When CsMnI2Br (space group I4cm) is calculated with r²SCAN+U+rVV10, the conduction-band effective mass is 0.51 m0.